DFT results

compound & method & remark & bond cleavage energy at 0 K [eV] \\
\hline
dissociation of TaH2Cl2 into TaH2Cl and Cl in the gas phase & CCSD(T)//ωB97X-D3(BJ) & not checked against measurements & 5.02 \\